First-principles data

compound  symmetry  method  remark  heat of formation [eV per atom]
Co8MoNb2Ta  P-4m2, No. 115  rev-vdW-DF2  doubtful: it includes the strain energy of another functional's geometry  -0.16
SnGe4Si  P3m1  GGA-PBE  -  0.06